Calculated properties

Mo1 Nb3 W4 in P4/mmm (-2% uniaxial strain along [110]) was studied in PBEsol, where its atomic volume equals 16.1 Å^3/atom.